First-principles data

When Pb$_3$BiTe$_2$ (space group I4/mmm) is calculated with r²SCAN+rVV10, from the optical spectrum, the plasma energy of the free electrons is 4.22 eV.
We ran r²SCAN, from the optical spectrum on NaLi$_2$Ga (space group Fm-3m) and found that its plasma energy of the free electrons is 5.92 eV.